Computed values

r2SCAN meta-GGA gives SnIn₄Sr [P6/mmm] a formation energy of -0.3 eV/atom.